- Hf at the coincidence interface of Ru(0001) with β-Si3N4(0001), one solute atom per 1.58 nm², matched at 25:3 surface cells, rotated by 30°, Si3N4 strained by 2.6% and 2.6%: r2SCAN meta-GGA (remark: not checked against measurements; an idealized interface, with no sites tried inside the Si3N4; the fracture surfaces are metastable; includes a transfer of charge that parted faces wouldn't have) ΔE_seg^s, bulk Ru substitutional site → Si3N4 fracture surface (negative if segregation is favored) -1.53 eV